DFT results

When the (001) surface of Y2Te3 in Fddd (12.9 Å film) is calculated with HISS, the computed bandgap energy is 2.04 eV. We ran SevenNet-l3i5 (machine-learned potential) on GdRu4Sn6 in I-42m, #121 and found that its V/N is 21.6 Å3/atom. When Si substituting for Ga in InGa4Sb5 in I-4 (1 in 12) is calculated with r2SCAN+rVV10, the computed energy of the lowest unoccupied state relative to the highest occupied state is 0.000 eV. When a neutral missing Nb atom (site 6 of 6) in IrNb14Ta in Cmmm, #65 (32-atom cell) is calculated with optPBE-vdW, the electronic density of states near the Fermi level (within about 0.4 eV) is 1.166 states/eV per atom. We ran DFT (LDA) on B2V2Zr in I4/mmm, #139 and found that its computed bandgap energy is 0.00 eV. We ran PET-OMAD-S (machine-learned potential) on MgMoTi2 in P4/mmm, #123 (remark: without LO-TO splitting) and found that its highest optical phonon frequency at Γ is 295 1/cm. When Mo substituting for Nb (site 2 of 2) in Ti5Nb3CN7 in Cm (1 in 6) is calculated with DFT-PBEsol, the electronic density of states near the Fermi level (within about 0.4 eV) is 0.407 states/eV per atom. When a neutral Al vacancy (next to 9 Al and 2 Ni) in RuNiAl12 in Amm2 (28-atom cell) is calculated with DFT-PBEsol, the electronic density of states near the Fermi level (within about 0.4 eV) is 0.334 states/eV per atom. We ran DFT-PBEsol on the Ni3Pd (110) surface in P4/mmm, #123 (3.6 Å film) and found that its mean distance to the closest neighbouring atom is 2.367 Å, its separation of the film's two opposite outermost atomic planes is 1.989 Å and its minimum interatomic distance is 2.309 Å. We ran HSE06+D3(BJ) on a neutral missing In atom (site 2 of 4) in Ga4In4SSe7 in Cm, #8 (48-atom cell) (remark: doubtful) and found that its total magnetization of the cell is 0.500 μB and its maximum local spin moment is 0.137 μB. We ran DFT-PBEsol on Br substituting for Se (6-fold site) in Ba3MgY3Se8 in R-3m (1 in 16) and found that its electronic density of states near the Fermi level (within about 0.4 eV) is 0.237 states/eV per atom. When the Fe2NiPt3 (110) surface in P4/mmm, #123 (7.6 Å film) is calculated with hybrid DFT (HSE06), the computed bandgap energy is 0.00 eV. When a thin film exposing the (110) face of PdSc (about 9 Å thick, with Y for the outermost Sc) is calculated with hybrid DFT (HSE06), the electronic density of states near the Fermi level (within about 0.2 eV) is 0.628 states/eV per atom. We ran DFT-PBEsol on a substitutional Al impurity at the Ga site (site 2 of 2) in F6GaLiRb2 in R-3m, #166 (1 in 4) and found that its computed largest spacing between adjacent energy levels near the Fermi level is 6.346 eV and its computed energy of the lowest unoccupied state relative to the highest occupied state is 6.346 eV. When a thin film exposing the (001) face of AgAuIn (about 9 Å thick, with Ni for the outermost Au) is calculated with mBEEF, the computed bandgap energy is 0.00 eV. When a thin film exposing the (100) face of CaPRu (about 12 Å thick (on the ordered crystal's own axes), with Mg for the outermost Ca) is calculated with DFT (r2SCAN), the electronic density of states near the Fermi level (within about 0.2 eV) is 0.629 states/eV per atom.